When Bi2SnZnCs4Te2 (C2, monoclinic) is calculated with HSE06, the net magnetic moment is 0.0 μB per atom.

When V2Mo (P-3m1) is calculated with r2SCAN, the net magnetic moment is 0.0 μB per atom.